Simulation summary

compound; space group; system; method; remark; result
alpha-Al2O3; R-3c; interstitial Ni, neutral, averaged over directions; HSE06 (partly with r2SCAN force constants) + T-matrix and Boltzmann transport; the same calculation in r2SCAN missed its lab check; "defect density required to reduce the lattice thermal conductivity by 10% at 300 K 1.6e+19 cm^-3; defect density required to reduce the lattice thermal conductivity by 50% at 300 K 2.2e+20 cm^-3"
wurtzite ZnO; P63mc; Sb on Zn's site, charge +2, 1 unpaired electron, no free-carrier scattering, averaged over directions; HSE06 (partly with r2SCAN force constants) + T-matrix and Boltzmann transport; "the same calculation in r2SCAN missed its lab check on dopants that give free carriers; the defect's scattering is probably a little low; leaves out scattering by the defect's spin or reorientation"; "defect density required to reduce the lattice thermal conductivity by 10% at 300 K 2.5e+18 cm^-3; defect density required to reduce the lattice thermal conductivity by 50% at 300 K 4.8e+19 cm^-3"
hexagonal InN; -; vanadium dopant on an In site, q = +2, w/o free-carrier scattering, directional avg.; PBEsol (partly with r2SCAN force constants) + T-matrix and Boltzmann transport; "the same calculation in r2SCAN missed its lab check on dopants that give free carriers; the defect's scattering is probably a little low; the change in the bonds probably reaches beyond the atoms calculated; from a small supercell, whose images affect the defect strongly; the host's gap nearly or wholly closes in this functional"; "defect density required to reduce the lattice thermal conductivity by 10% at 300 K 5e+18 cm^-3; defect density required to reduce the lattice thermal conductivity by 50% at 300 K 9.8e+19 cm^-3"
corundum-type Ga2O3; -; Mn dopant on a Ga site (MnGa), q = +1, S = 3/2, without phonon–carrier scattering, orientational average; r2SCAN + T-matrix and Boltzmann transport; "this method missed its lab check on dopants that give free carriers; the defect's scattering is probably a little low; leaves out scattering by the defect's spin or reorientation"; defect density required to reduce the lattice thermal conductivity by 10% at 300 K 3.3e+20 cm^-3
zinc-blende GaAs; F-43m; interstitial Ti, charge +1, 3 unpaired electrons, no free-carrier scattering; PBEsol (partly with r2SCAN force constants) + T-matrix and Boltzmann transport; "the same calculation in r2SCAN missed its lab check on dopants that give free carriers; the defect's scattering is probably a little low; leaves out scattering by the defect's spin or reorientation"; "defect density required to reduce the lattice thermal conductivity by 10% at 300 K 1.7e+19 cm^-3; defect density required to reduce the lattice thermal conductivity by 50% at 300 K 2.9e+20 cm^-3"
alpha-Ge; -; substitutional Nb atom (NbGe), charge 0, spin moment 1 μB, Nb off-site after relaxation, vacancy–interstitial-like geometry; HSE06 (partly with r2SCAN force constants) + T-matrix and Boltzmann transport; "the same calculation in r2SCAN missed its lab check; leaves out scattering by the defect's spin or reorientation; rough, as its electronic state depends on the k-points"; "defect density required to reduce the lattice thermal conductivity by 10% at 300 K 5e+18 cm^-3; defect density required to reduce the lattice thermal conductivity by 50% at 300 K 8e+19 cm^-3"
zinc-blende InAs; -; H dopant on an As site (HAs), charge q = 0, off-site relaxation of H, quasi-interstitial beside the vacant site; HSE06 (partly with r2SCAN force constants) + T-matrix and Boltzmann transport; "the same calculation in r2SCAN missed its lab check; from a small supercell, whose images affect the defect strongly"; "defect density required to reduce the lattice thermal conductivity by 10% at 300 K 3e+18 cm^-3; defect density required to reduce the lattice thermal conductivity by 50% at 300 K 4.9e+19 cm^-3"
wurtzite AlN; P63mc, hexagonal; Cr dopant on an Al site (CrAl), q = -1, S = 4/2, without phonon–carrier scattering, orientational average; PBEsol (partly with r2SCAN force constants) + T-matrix and Boltzmann transport; "the same calculation in r2SCAN missed its lab check on dopants that give free carriers; the defect's scattering is probably a little low; leaves out scattering by the defect's spin or reorientation; sensitive to a small gap between the defect's levels"; "defect density required to reduce the lattice thermal conductivity by 10% at 300 K 2.6e+18 cm^-3; defect density required to reduce the lattice thermal conductivity by 50% at 300 K 4.8e+19 cm^-3"
MgO; Fm-3m; Zr on Mg's site, charge +1, 1 unpaired electron, no free-carrier scattering; HSE06 (partly with r2SCAN force constants) + T-matrix and Boltzmann transport; "the same calculation in r2SCAN missed its lab check on dopants that give free carriers; the defect's scattering is probably a little low; leaves out scattering by the defect's spin or reorientation"; "defect density required to reduce the lattice thermal conductivity by 10% at 300 K 2.3e+19 cm^-3; defect density required to reduce the lattice thermal conductivity by 50% at 300 K 3.8e+20 cm^-3"
cubic AlAs; -; Ta dopant on an Al site (TaAl), charge state +2, free-carrier scattering neglected; HSE06 (partly with r2SCAN force constants) + T-matrix and Boltzmann transport; "the same calculation in r2SCAN missed its lab check on dopants that give free carriers; the defect's scattering is probably a little low; from a small supercell, whose images affect the defect strongly"; "defect density required to reduce the lattice thermal conductivity by 10% at 300 K 1.4e+18 cm^-3; defect density required to reduce the lattice thermal conductivity by 50% at 300 K 2.1e+19 cm^-3"
baddeleyite (ZrO2); -; Fe interstitial (Fe_i), q = +3, S = 3/2, without phonon–carrier scattering, orientational average; HSE06 (partly with r2SCAN force constants) + T-matrix and Boltzmann transport; "the same calculation in r2SCAN missed its lab check on dopants that give free carriers; the defect's scattering is probably a little low; leaves out scattering by the defect's spin or reorientation; the host's anharmonic force constants fit less well than usual"; "defect density required to reduce the lattice thermal conductivity by 10% at 300 K 4.7e+19 cm^-3; defect density required to reduce the lattice thermal conductivity by 50% at 300 K 7.5e+20 cm^-3"
ZnInGaO4; R3m, rhombohedral; W dopant on a Zn site (WZn), ordered host, defect charge +4, carrier scattering of phonons omitted, direction-averaged; HSE06 (partly with r2SCAN force constants) + T-matrix and Boltzmann transport; "the same calculation in r2SCAN missed its lab check on dopants that give free carriers; the defect's scattering is probably a little low; the real, disordered material conducts heat much less well"; "defect density required to reduce the lattice thermal conductivity by 10% at 300 K 1.1e+19 cm^-3; defect density required to reduce the lattice thermal conductivity by 50% at 300 K 2.3e+20 cm^-3"